First-principles data

We ran r²SCAN+U on CoWO₃F₂ in Cmcm and found that its mean on-site interatomic force constant (IFC) for Co is 161 N/m, its mean on-site interatomic force constant (IFC) for W is 881 N/m, its mean on-site interatomic force constant (IFC) for O is 312 N/m and its mean on-site interatomic force constant (IFC) for F is 108 N/m.

We ran r²SCAN on Sr₂CaBN₃ in P4/mmm and found that its mean on-site interatomic force constant (IFC) for Sr is 132 N/m, its mean on-site interatomic force constant (IFC) for Ca is 78 N/m, its mean on-site interatomic force constant (IFC) for B is 554 N/m and its mean on-site interatomic force constant (IFC) for N is 251 N/m.

We ran r²SCAN on NiAs-type MnSb in P63/mmc and found that its mean on-site interatomic force constant (IFC) for Mn is 94 N/m and its mean on-site interatomic force constant (IFC) for Sb is 97 N/m.

When Ba₄SbAsO in I4mm is calculated with r²SCAN+rVV10, the mean on-site interatomic force constant (IFC) for Ba is 62 N/m, the mean on-site interatomic force constant (IFC) for Sb is 54 N/m, the mean on-site interatomic force constant (IFC) for As is 50 N/m and the mean on-site interatomic force constant (IFC) for O is 79 N/m.

We ran r²SCAN on V3Rh in Pm-3n and found that its mean on-site interatomic force constant (IFC) for V is 172 N/m and its mean on-site interatomic force constant (IFC) for Rh is 203 N/m.

We ran r²SCAN+rVV10 on KMnSb in P4/nmm and found that its mean on-site interatomic force constant (IFC) for K is 33 N/m, its mean on-site interatomic force constant (IFC) for Mn is 77 N/m and its mean on-site interatomic force constant (IFC) for Sb is 96 N/m.

We ran r²SCAN on CaCO₃ in P321 and found that its mean on-site interatomic force constant (IFC) for Ca is 131 N/m, its mean on-site interatomic force constant (IFC) for C is 899 N/m and its mean on-site interatomic force constant (IFC) for O is 388 N/m.

We ran r²SCAN+rVV10 on K₂CuTaSe₄ in Fddd and found that its mean on-site interatomic force constant (IFC) for K is 20 N/m, its mean on-site interatomic force constant (IFC) for Cu is 76 N/m, its mean on-site interatomic force constant (IFC) for Ta is 391 N/m and its mean on-site interatomic force constant (IFC) for Se is 127 N/m.

When Ga₄Cr₂O₉ in P3̄c1 is calculated with r²SCAN+U, the mean on-site interatomic force constant (IFC) for Ga is 273 N/m, the mean on-site interatomic force constant (IFC) for Cr is 381 N/m and the mean on-site interatomic force constant (IFC) for O is 245 N/m.

When podlesnoite (BaCa₂(CO₃)₂F₂) is calculated with r²SCAN, the mean on-site interatomic force constant (IFC) for Ba is 87 N/m, the mean on-site interatomic force constant (IFC) for Ca is 140 N/m, the mean on-site interatomic force constant (IFC) for C is 905 N/m, the mean on-site interatomic force constant (IFC) for O is 386 N/m and the mean on-site interatomic force constant (IFC) for F is 73 N/m.

When Cs₂MnV₂O₆Br₂ in Cmm2 is calculated with r²SCAN+U, the mean on-site interatomic force constant (IFC) for Cs is 24 N/m, the mean on-site interatomic force constant (IFC) for Mn is 102 N/m, the mean on-site interatomic force constant (IFC) for V is 799 N/m, the mean on-site interatomic force constant (IFC) for O is 257 N/m and the mean on-site interatomic force constant (IFC) for Br is 38 N/m.

When AgMgGaSe3 in Cm is calculated with r²SCAN+rVV10, the mean on-site interatomic force constant (IFC) for Ag is 52 N/m, the mean on-site interatomic force constant (IFC) for Mg is 102 N/m, the mean on-site interatomic force constant (IFC) for Ga is 150 N/m and the mean on-site interatomic force constant (IFC) for Se is 128 N/m.